La3Ni2B2N3 (I4/mmm)
functional: r2SCAN meta-GGA
ΔEf: -1.15 eV/atom

FeNbS5 (P21/m), for T = 600 K
functional: r²SCAN+rVV10
remark: metallic, and in good metals electrons carry most of the heat; the lattice part leaves out scattering by electrons, so may be too high
phonon thermal conductivity (κph): 2.4 W/mK
phonon thermal conductivity of the isotopically pure crystal: 2.4 W/mK
lattice thermal conductivity κL for 100 nm grains: 2.0 W/mK
lattice thermal diffusivity: 1.1 mm²/s
constant-volume heat capacity: 2.11 MJ/(m³ K)
heat-capacity-weighted anharmonic linewidth-to-frequency ratio in percent: 4.0

Mn3(AsO4)2 (P21/c), for T = 300 K
functional: r²SCAN+U
phonon frequency below which 50% of the heat is carried: 61 cm⁻¹
phonon frequency below which 90% of the heat is carried: 238 cm⁻¹

Ti2In2N (R-3m)
functional: r2SCAN meta-GGA
ΔSC: 0.54 meV
relative spread of the superconducting gap: 120 %
London magnetic penetration depth: 66 nm
coherence length in the superconducting state: 98 nm
electronic specific heat coefficient γ including electron-phonon enhancement: 11 mJ/(K² mol of formula units)
D(EF) including both spins: 0.56 per eV per atom

PbTi4(PO4)6 (R-3), holes
functional: r²SCAN + SOC
remark: The holes are so heavy that they may hop rather than move in bands, which the calculation assumes
Seebeck coefficient S at T = 900 K and doping concentration 1e+18 cm⁻³: 857 μV/K
Seebeck coefficient S at T = 900 K and doping concentration 1e+19 cm⁻³: 659 μV/K
Seebeck coefficient S at T = 900 K and doping concentration 1e+20 cm⁻³: 460 μV/K
Seebeck coefficient S at T = 900 K and doping concentration 1e+21 cm⁻³: 262 μV/K

Bi2OS2 (P4/nmm), holes
functional: HSE06 + SOC
Seebeck coefficient S at T = 600 K and doping concentration 1e+18 cm⁻³: 505 μV/K
Seebeck coefficient S at T = 600 K and doping concentration 1e+19 cm⁻³: 351 μV/K
Seebeck coefficient S at T = 600 K and doping concentration 1e+20 cm⁻³: 154 μV/K
Seebeck coefficient S at T = 600 K and doping concentration 1e+21 cm⁻³: 35 μV/K

Sr3HoRhO6 (R-3c)
functional: r2SCAN meta-GGA
Sr c-axis RMS displacement at 298 K: 0.074 Å
u_rms,⊥c(Sr, 298 K): 0.074 Å
Ho c-axis RMS displacement at 298 K: 0.057 Å
u_rms,⊥c(Ho, 298 K): 0.064 Å
Rh c-axis RMS displacement at 298 K: 0.052 Å
u_rms,⊥c(Rh, 298 K): 0.057 Å

SrDy2O4 (Pnma)
functional: r2SCAN meta-GGA
distance between the nearest dysprosium and oxygen atoms: 2.21 Å
distance between the nearest strontium and oxygen atoms: 2.61 Å

LaY2In3Te6 (C2/m)
functional: r²SCAN + SOC
remark: The undoped crystal's own electrons and holes change the coefficient by 10 μV/K or more up to 10¹⁸ per cm³ at 300 K, up to 10¹⁹ at 600 K and up to 10¹⁹ at 900 K, and the second set's often at heavier doping and lower temperature too. Those values hang on the gap, and on giving electrons and holes the same relaxation time. r2SCAN usually makes a gap too narrow. HSE06 gives these bands a gap of 0.28 eV
300 K intrinsic carrier concentration: 4e+17 cm^-3
600 K intrinsic carrier concentration: 5.8e+18 cm^-3
900 K intrinsic carrier concentration: 1.8e+19 cm^-3

Ba5Bi2O10 (Cc)
functional: HSE06 hybrid DFT
optical permittivity ε_opt: 3.84
n: 1.96
birefringence magnitude: 0.095
sub-bandgap reflectance: 0.105
electronic polarizability αe: 36.5 Å³ per formula unit

Ga2TaSbO8 (Cmmm), holes
functional: r²SCAN + SOC
(S²σ/τ)_max at T = 300 K: 5.2 ×10¹⁰ W/(m K² s)
(S²σ/τ)_max at T = 600 K: 16 ×10¹⁰ W/(m K² s)
(S²σ/τ)_max at T = 900 K: 29 ×10¹⁰ W/(m K² s)

La6Sn3O2 (I4/mmm)
functional: PBEsol + SOC
temperature coefficient of resistivity at 300 K: 0.36 % per K
electrical resistivity at 77 K: 14 μΩ·cm
lowest 8 nm nanowire resistivity among the three axes at 300 K: 79 μΩ·cm
current-weighted electron mean free path at 300 K: 5.3 nm
Drude relaxation time at 300 K: 14 fs
electronic heat conductivity λe at 300 K by the Wiedemann–Franz–Lorenz law: 9.4 W/mK